Computed values

Task: estimate the transition-state theory on optB88-vdW//r2SCAN+rVV10 result for the reaction O-[C4H12NSi]* + Hf(MeCp)2Me2 → O-Hf(MeCp)2Me* + [C4H12NSi]Me (Hf(MeCp)2Me2 = dimethylbis(methylcyclopentadienyl)hafnium) at a full inhibitor layer of bis(dimethylamino)dimethylsilane (bound by SiMe2(NMe2)2 + H* → SiC4H12N* + C2H7N; 2.1 per nm²), less one molecule per cell, on a-SiO<sub>2</sub> (4.1 OH/nm²) (1.45 nm² cell, gas at 10 Pa) (remark: not checked against measurements; a higher saddle may lie on the way; from a constrained structure, not a true saddle; one patch of a glass that a learned potential made; the reference layer relaxed to a lower form; the slab has a lower form; the true top may be higher; with estimated vibrations).
Answer: log₁₀ of the net reaction rate per surface site (s⁻¹) at 150 °C, side reactions ignored -23.6, log₁₀ of the net reaction rate per surface site (s⁻¹) at 250 °C, side reactions ignored -19.6 and log₁₀ of the net reaction rate per surface site (s⁻¹) at 350 °C, side reactions ignored -16.8

Task: estimate the transition-state theory on rev-vdW-DF2//r2SCAN+rVV10 result for the reaction [C5H7O2]* + Ru(PhEt)(Et-chd) → [C5H7O2]Ru(PhEt)* + Et-chd (Ru(PhEt)(Et-chd) = (1-ethyl-1,4-cyclohexadiene)(ethylbenzene)ruthenium) at a full inhibitor layer of acetylacetone (enol) (bound by Hacac + NH2* → C5H7O2* + NH3; 3.4 per nm²) on amorphous Si3N4 with 4.3 NH2 and 4.3 NH per nm² (1.16 nm² cell, gas at 10 Pa) (remark: not checked against measurements; crowded by its periodic images; from a constrained structure, not a true saddle; its edge-sharing tetrahedra may be unusually reactive; one patch of a glass that a learned potential made; the products lie above the transition state; the slab has a lower form; with estimated vibrations).
Answer: log₁₀ of the net reaction rate per surface site (s⁻¹) at 150 °C, side reactions ignored -25.8, log₁₀ of the net reaction rate per surface site (s⁻¹) at 250 °C, side reactions ignored -20.8 and log₁₀ of the net reaction rate per surface site (s⁻¹) at 350 °C, side reactions ignored -17.5

Q: What does transition-state theory on r2SCAN+rVV10 give for the reaction Hf(NO3)4 → HfN4O12* (with its ring open) at a full inhibitor layer of butanethiol (bound by BuSH → C4H9* + S* + ½ H2; 2.7 per nm²), less one molecule per cell, on clean (110) surface of tungsten (1.48 nm² cell, gas at 10 Pa) (remark: not checked against measurements; a higher saddle may lie on the way; an upper limit; with estimated vibrations)?
A: The log₁₀ of the net reaction rate per surface site (s⁻¹) at 150 °C, side reactions ignored is 4.1, the log₁₀ of the net reaction rate per surface site (s⁻¹) at 250 °C, side reactions ignored is 4.0 and the log₁₀ of the net reaction rate per surface site (s⁻¹) at 350 °C, side reactions ignored is 4.0.

Q: What does transition-state theory on optB88-vdW//r2SCAN+rVV10 give for the reaction WCl5 → WCl4* + Cl* on a-Al<sub>2</sub>O<sub>3</sub> (7.2 OH/nm²) (1.11 nm² cell, gas at 10 Pa) (remark: r2SCAN+rVV10 missed its lab check on sticking probabilities; a higher saddle may lie on the way; an unconfirmed saddle; includes a surface proton's move; one patch of a glass that a learned potential made; other bonds change too; the adsorbed molecule has a nearly broken bond; the product can fall back, so it assumes a further step that takes 1 s; the product is barely a minimum; the slab has a lower form; with estimated vibrations)?
A: The log₁₀ of the net reaction rate per surface site (s⁻¹) at 150 °C, side reactions ignored is -5.6, the log₁₀ of the net reaction rate per surface site (s⁻¹) at 250 °C, side reactions ignored is -4.4, the log₁₀ of the net reaction rate per surface site (s⁻¹) at 350 °C, side reactions ignored is -3.6 and the log₁₀ of the net reaction rate per surface site (s⁻¹) at 450 °C, side reactions ignored is -3.9.

Q: What does transition-state theory on r2SCAN+rVV10 give for the reaction Ru(tmm)(CO)3 → Ru(CO)3* + tmm* (Ru(tmm)(CO)3 = tricarbonyl(trimethylenemethane)ruthenium) at a full inhibitor layer of hexanethiol (bound by HexSH → C6H13S* + ½ H2; 6.1 per nm²), less one molecule per cell, on clean (111) surface of copper (1.48 nm² cell, gas at 10 Pa) (remark: not checked against measurements; a surface atom is drawn up, over an unknown barrier; from a constrained structure, not a true saddle; the final products' energy is unknown; with estimated vibrations)?
A: The log₁₀ of the net reaction rate per surface site (s⁻¹) at 150 °C, side reactions ignored is -41.0, the log₁₀ of the net reaction rate per surface site (s⁻¹) at 250 °C, side reactions ignored is -33.2 and the log₁₀ of the net reaction rate per surface site (s⁻¹) at 350 °C, side reactions ignored is -27.9.

Q: What does transition-state theory on r2SCAN+rVV10 give for the reaction MoCl5 → MoCl4* + Cl* at a full inhibitor layer of bis(dimethylamino)dimethylsilane (bound by SiMe2(NMe2)2 → SiC6H17N2* + ½ H2; 1.9 per nm²) on bare Ru(0001) (1.57 nm² cell, gas at 10 Pa) (remark: not checked against measurements; an unconfirmed saddle; the adsorbed precursor is ionized, so this holds only at about one per cell; the inhibitors move aside, over an unknown barrier; with estimated vibrations)?
A: The log₁₀ of the net reaction rate per surface site (s⁻¹) at 250 °C, side reactions ignored is 4.1, the log₁₀ of the net reaction rate per surface site (s⁻¹) at 400 °C, side reactions ignored is 4.1 and the log₁₀ of the net reaction rate per surface site (s⁻¹) at 550 °C, side reactions ignored is 4.0.

Q: What does transition-state theory on optB88-vdW//r2SCAN+rVV10 give for the reaction OH* + EtSH → SEt* + H2O (EtSH = ethanethiol) on a-HfO<sub>2</sub> (6.7 OH/nm²) (1.19 nm² cell, gas at 10 Pa) (remark: r2SCAN+rVV10 missed its lab check on sticking probabilities; an approximate top, which may be no true saddle; one patch of a glass that a learned potential made)?
A: The log₁₀ of the net reaction rate per surface site (s⁻¹) at 150 °C, side reactions ignored is 1.7, the log₁₀ of the net reaction rate per surface site (s⁻¹) at 250 °C, side reactions ignored is 2.1, the log₁₀ of the net reaction rate per surface site (s⁻¹) at 350 °C, side reactions ignored is 2.3 and the log₁₀ of the net reaction rate per surface site (s⁻¹) at 450 °C, side reactions ignored is 2.4.

Q: What does transition-state theory on r2SCAN+rVV10 give for the reaction [C4H9O3P]H* + HfCl4 → [C4H9O3P]HfCl3* + HCl at a full inhibitor layer of butylphosphonic acid (bound by BuPO3H2 → PC4H10O3* + ½ H2; 5.9 per nm²) on bare Mo(110) (1.54 nm² cell, gas at 10 Pa) (remark: not checked against measurements; from a constrained structure, not a true saddle; the final products' energy is unknown; with estimated vibrations)?
A: The log₁₀ of the net reaction rate per surface site (s⁻¹) at 150 °C, side reactions ignored is -50.4, the log₁₀ of the net reaction rate per surface site (s⁻¹) at 250 °C, side reactions ignored is -40.8 and the log₁₀ of the net reaction rate per surface site (s⁻¹) at 350 °C, side reactions ignored is -34.3.